DFT (r2SCAN) predicts that Zn15Mg2Y2 (R-3m) has a G of 57 GPa and a tensile modulus of 141 GPa. DFT (r2SCAN) predicts that alumotantite (TaAlO4) has a largest eigenvalue of κ_lat (r2SCAN, phonon BTE, T = 300 K) of 14.09 W/(m K) and a phonon thermal conductivity divided by linear expansion coefficient at 300 K from r2SCAN of 2.57 MW/m. DFT (r2SCAN) gives V2ZrCrO6 (R3) a volume of 10.7 Å³/atom. r2SCAN+rVV10 gives Bi4BaRb3O12 (P4/mmm) a ρ_calc of 7.74 g cm⁻³, a formation energy ΔE_cp relative to the most competing phases of 2 meV per atom, a cohesion energy of 3.97 eV per atom and a density of states at the Fermi level of 0.05 per eV per atom. DFT (r2SCAN) predicts that HfDy16CaSe8S19 (Cm) (gap: G0W0, wavelength: 589, thickness: 500) (remark: 4f levels left out) has a calculated Kane energy at the minimum direct band gap of 0.00 eV. DFT (r2SCAN) predicts that MgNaBr2Cl (Pnma) has an optical dielectric constant calculated with r2SCAN of 3.02. r2SCAN+rVV10 predicts that InAsSe (Pnma) has a largest eigenvalue of κ_lat (r2SCAN, phonon BTE, T = 300 K) of 10.87 W/(m K). Meep, on r2SCAN with the gap of HSE06 gives Nb5Ta3Al8Sr16O48 (R-3m) a wire-grid PER at 193 nm of 41.3 dB and a wire-grid transmittance T at λ = 193 nm of 26 %. DFT (r2SCAN) predicts that the (11-22) surface of BaCaHg4 (P6/mmm) has a γ_surf of 0.59 J/m². DFT (r2SCAN) gives Li3AuAl4Te8 (P-4) a volume of 30.0 Å³/atom. r2SCAN+rVV10 gives VMg3S4 (P63/mmc) a volume of 17.0 Å³/atom. DFT (r2SCAN) gives the (100) face of GaLuCs2O4 (I-4) a γ_surf of 0.72 J/m². DFT (r2SCAN) predicts that Mn2La2KO7 (I4/mmm) (remark: the magnetic order is undecided) has a magnetic moment per atom of 0.00 μB per atom. hybrid DFT (HSE06) predicts that NdCrB2O6 (R-3) (remark: 4f levels left out) has a calculated E_gap of 5.11 eV. DFT (PBEsol) predicts that BiInFeZr3Sc3 (P-6) has a volume of 21.3 Å³/atom. DFT (PBEsol) gives the (201) surface of La5Ge3N (P4/ncc) a workfunction of 2.57 eV.